Simulation summary

Crystal & Symmetry & Case & Theory & S (600 K, doping 1e+18 cm⁻³) [uV/K] & S (600 K, doping 1e+19 cm⁻³) [uV/K] & S (600 K, doping 1e+20 cm⁻³) [uV/K] \\
\hline
Ca$_2$MgBiSb & Cmc2$_1$ & electrons & HSE06 + SOC & -308 & -273 & -107 \\